DFT results

At the PBEsol level, Cu2GaAlO4 [P-3m1, #164] ((0001) in-plane biaxial strain of +2%) (remark: doubtful) shows a hole mass (harmonic mean over directions) of 3.583 m_e.
According to GLLB-SC, Cd3Zn3STe5 [Cm, #8] has a hole mass (harmonic mean over directions) of 0.255 m_e.
At the PW91 level, rock-salt gallium nitride (+0.8% uniaxial deformation along [111]) (remark: doubtful) shows a hole mass (harmonic mean over directions) of 0.658 m_e. Experimentally, unstrained GaN (zincblende, wurtzite) has a hole mass of 0.6 m_e (300 K).
At the PBE+D3 level, Ga4Al3As6P [I-4m2, #119] shows a hole mass (harmonic mean over directions) of 0.156 m_e.
According to optB88-vdW, InGaAl2O6 [R3] (-3% uniaxial strain along [11-20]) has a hole mass (harmonic mean over directions) of 2.690 m_e.
According to PBE, HfZrO4 (HZO) [Cmmm, #65] has a hole mass (harmonic mean over directions) of 2.012 m_e.
According to GLLB-SC, ScCu2InO4 [P-3m1, #164] (+2% uniaxial deformation along [1-100]) (remark: doubtful) has a hole mass (harmonic mean over directions) of 2.334 m_e.
At the mBJ level, LiZnPSe4 [I-4, #82] (with the lattice vectors of LiZnPS4) shows a hole mass (harmonic mean over directions) of 0.632 m_e.
According to RPBE, Mg2ZnCdO4 [P-4m2, #115] (remark: doubtful) has a hole mass (harmonic mean over directions) of 0.743 m_e.
At the PBEsol+D3 level, KLaSn2O6 [I-42m] (-2.25% biaxial strain in the (001) plane) shows a hole mass (harmonic mean over directions) of 1.301 m_e, an energy relative to the unstrained cell of 11.66 meV/atom and a mean in-plane stress, positive in tension of -6.449 GPa.
At the LDA level, InAlP2 [R3m, #160] (-1.2% uniaxial deformation along [11-20]) shows a hole mass (harmonic mean over directions) of 0.256 m_e, an energy relative to the unstrained cell of 1.088 meV/atom and a uniaxial stress, positive in tension of -1.304 GPa.
At the r²SCAN level, α-Sr3P2O8 shows a hole mass (harmonic mean over directions) of 2.090 m_e.